Simulation summary

With r2SCAN on HSE06 geometries, we obtain for the Au_{Si}–Sn_{Si} complex in c-Si (charge +1, spin 1, about C3v symmetry, nucleus: Au with 3 Si at 2.42 Å and 1 Sn at 2.70 Å, part of the defect and with the most spin) (remark: transition-metal guests' couplings missed their lab check; the ground state is unsure; the orbital term is left out, and may be large) a ¹⁹⁷Au isotropic hyperfine coupling constant of -36.6 MHz and a ¹⁹⁷Au hyperfine anisotropy parameter (A∥ − a_iso)/2 of -9.61 MHz.